otherwise H-covered diamond(111), reaction SiH2(g) → SiH2* (addition to dangling bonds; the Si atom bridges the two sites) at two neighbouring top atoms (bare C and bare C), 0.88 nm² cell by RPBE//r2SCAN+rVV10 (remark: r2SCAN+rVV10 missed its lab check on barriers; a lower path may exist; a spin crossing wasn't calculated) -> activation energy from the adsorbed state 0.04 eV, activation energy for the back reaction 1.45 eV
amorphous Si₃N₄ with NH₂ and NH surface densities of 4.3 and 4.3 nm⁻², etch step (*N)2SiF2 + HF(g) → (*N)SiF3 + *NH (HF breaking the Si-N back bond; once the site has reacted with 1 HF), fourfold-coordinated Si, initially 1.59/1.60 Å from its F neighbors and 1.72/1.73 Å from its N neighbors, 1.72 Å bond dissociates, 1.16 nm² simulation cell by r2SCAN+rVV10 (remark: this method missed its lab check on barriers; its edge-sharing tetrahedra may be unusually reactive; one patch of a glass that a learned potential made; one site of one small amorphous model; the surface is metastable, as it has a lower form) -> activation energy from the adsorbed state 1.38 eV, transition state energy ETS referenced to the free reactants 0.55 eV, energy barrier for the reverse reaction 1.62 eV
bare TiO₂ anatase (101), ligand transfer O* + CCl4 → O-CCl3* + Cl*, which hands Cl to a top Ti atom (originally bonded to 5 O), surface area of 1.55 nm² per cell by rev-vdW-DF2//r2SCAN+rVV10 (remark: not checked against measurements; the saddle may be that of another motion) -> activation energy from the adsorbed state 1.23 eV, apparent activation barrier relative to the separated reactants 0.77 eV, energy barrier for the back reaction 2.15 eV, Ea,overall (largest rise from any state to a later one) 1.23 eV
pristine GaAs(110) surface with +1.5% strain applied in the surface plane, reaction PH3(g) → PH2* + H* (dissociative adsorption; PH2 goes to the Ga atom and H to the As atom) at two bonded surface atoms (bare Ga and bare As), A = 1.39 nm² per surface cell by ωB97M-V//r2SCAN+rVV10 (remark: r2SCAN+rVV10 missed its lab check on barriers) -> activation energy from the adsorbed state 1.63 eV, relative energy of the transition state (zero = separated reactants) 0.85 eV, activation energy for the back reaction 1.44 eV
low-cristobalite SiO₂(101) with 4.9 NH₂ per square nanometre, etch step (*O)SiF3 + HF(g) + H2O(g) → *OH + H2O(g) + SiF4(g) (HF breaking the last Si-O back bond, with H2O as the proton's relay; once the site has reacted with 2 HF), simulation cell of 1.63 nm² by HSE06-D3(BJ)//r2SCAN+rVV10 (remark: r2SCAN+rVV10 missed its lab check on barriers; a higher saddle may lie on the way; a lower path may exist; a proton is already shared or passed in the adsorbed state; the saddle covers only a later part of the step; the surface is metastable, as it has a lower form) -> activation energy from the adsorbed state 0.94 eV
hydroxylated (0001) surface of α-Al₂O₃ with a bridging OH density of 15.3 nm⁻², reaction O-H* + SbCl3 → O-SbCl2* + HCl (first ligand exchange), A = 1.37 nm² per surface cell by HSE06-D3(BJ)//r2SCAN+rVV10 (remark: r2SCAN+rVV10 missed its lab check on barriers; a higher saddle may lie on the way) -> activation energy from the adsorbed state 0.88 eV, relative energy of the transition state (zero = separated reactants) -0.29 eV, reverse barrier relative to an intermediate state 0.74 eV
Ge(111) with a single hydrogen atom chemisorbed on each first-layer germanium atom, etch step (*Ge)GeH2(OH) → *GeH + GeH(OH)(g) (GeH(OH) leaving), simulation cell of 1.25 nm² by HSE06-D3(BJ)//r2SCAN+rVV10 with a CCSD(T) cluster correction (remark: r2SCAN+rVV10 missed its lab check on barriers) -> forward barrier height ΔE‡ 1.81 eV, overall Ea (max. rise from any state to a later one, incl. desorption) 1.81 eV
otherwise H-covered Si(001)-2×1, reaction SiH3Cl(g) → SiH2Cl* + H* (dissociative adsorption) at neighbouring atoms of two dimers in one row (bare Si and bare Si), 2.36 nm² cell by HSE06-D3(BJ)//r2SCAN+rVV10 (remark: r2SCAN+rVV10 missed its lab check on barriers; a barrierless path may exist) -> activation energy from the adsorbed state 0.03 eV, relative energy of the transition state (zero = separated reactants) -0.46 eV, activation energy for the back reaction 2.22 eV, Ea,overall (largest energy increase from any state to a later one) 0.03 eV
Si0.5Ge0.5(100), with OH on each dimer's Si and H on its Ge, on alternate sides of the row, etch step (*Ge)2(*GeH)Si(OH) + H2O(g) → (*Ge)(*GeH)Si(OH)2 + *GeH (H2O breaking the Si-Ge back bond), at the Si that starts bonded to O at 1.66, Ge at 2.38, Ge at 2.39 and Ge at 2.46 Å, whose 2.39 Å bond breaks, 1.22 nm² cell by HSE06-D3(BJ)//r2SCAN+rVV10 with a ωB97M-V cluster correction (remark: r2SCAN+rVV10 missed its lab check on barriers; one random arrangement of the alloy) -> activation energy from the adsorbed state 1.54 eV, transition state energy ETS referenced to the free reactants 0.93 eV, energy barrier for the reverse reaction 1.39 eV
adsorbate-free AlN(101̄0), reaction H2O(g) → OH* + H* (dissociative adsorption; OH goes to the Al atom and H to the N atom) at two top atoms that face each other across a trough (bare Al and bare N), A = 1.23 nm² per surface cell by r2SCAN+rVV10 (remark: this method missed its lab check on barriers; no saddle was found) -> barrier height with respect to the start of the path 0.00 eV
hydroxylated bixbyite In₂O₃(111) with 3.4 bridging OH/nm², reaction O-H* + Sn(OMe)4 → O-Sn(OMe)3* + MeOH (first ligand exchange), A = 1.78 nm² per surface cell by RPBE//r2SCAN+rVV10 (remark: r2SCAN+rVV10 missed its lab check on barriers; a lower path may exist; the saddle may be that of another motion) -> activation energy from the adsorbed state 0.91 eV, relative energy of the transition state (zero = separated reactants) 0.42 eV, reverse reaction barrier relative to the adsorbed product state 0.30 eV, effective energy barrier including the desorption step (largest climb from any state to any later state) 0.91 eV
amorphous Si2N2O with 1.7 NH2, 3.4 OH and 3.4 NH per nm², etch step (*N)(*O)2Si(NH2) + HF(g) + NH3(g) → (*N)(*O)2SiF + NH3(g) + NH3(g) (HF replacing NH2, with NH3 as the proton's relay), at the Si that starts bonded to O at 1.63, O at 1.64, N at 1.71 and N at 1.72 Å, whose 1.71 Å bond breaks, 1.18 nm² cell by RPBE//r2SCAN+rVV10 (remark: r2SCAN+rVV10 missed its lab check on barriers; a higher saddle may lie on the way; a proton is already shared or passed in the adsorbed state; its edge-sharing tetrahedra may be unusually reactive; one patch of a glass that a learned potential made; one site of one small amorphous model; other bonds change too; the saddle covers only a later part of the step; the saddle may be that of another motion; the surface is metastable, as it has a lower form) -> activation energy from the adsorbed state 0.38 eV